r2SCAN+rVV10 run on rhombohedral graphite (C) (space group No. 166), lithium at a substitutional site, substitution level 1/64 finished: lattice parameter along the a axis = 2.460 angstrom